With ωB97M-V without VV10//ωB97X-D3(BJ), we obtain for gaseous ZnEt(iBu) (name: ethyl(isobutyl)zinc) (remark: not checked against measurements) an orientationally averaged static electronic polarizability of 15.1 Å³.